First-principles data

B11 ZrAg (P4/nmm) | GGA-PBEsol | resistivity of a square wire of width 8 nm at 300 K: 28.0 μΩ cm
Lu2Hf2O7 (C2/m) | r2SCAN0 | optical dielectric constant: 3.20 | lowest optical phonon frequency ω$_{opt}$(Γ): 63 cm⁻¹ | highest Γ-point phonon frequency including LO–TO splitting: 967 cm⁻¹